First-principles data

[HSEsol] CaMgRu2O6 (P312) (remark: not the ground state; doubtful): mean atomic volume = 11.8 Å³ per atom
[HSE06] La2Pd2ZnSn (Pmc21): mean atomic volume = 23.2 Å³ per atom
[r2SCAN] Hf2PdNiSi2 (R3m): mean atomic volume = 17.1 Å³ per atom
[r2SCAN] PdCd3 (P6_3/mmc): mean atomic volume = 20.1 Å³ per atom
[MACE-MPA-0 (machine-learned potential)] Rh2Cu2Zn3 (R-3m): mean atomic volume = 13.5 Å³ per atom
[PBEsol] YLu2Au5 (Amm2): mean atomic volume = 20.8 Å³ per atom
[PBEsol] SrLaF5 (C2/c): mean atomic volume = 14.8 Å³ per atom
[PET-MAD-S 1.6 (machine-learned potential)] ordered BaAg2Sn1.5Ge0.5 (Amm2): mean atomic volume = 26.1 Å³ per atom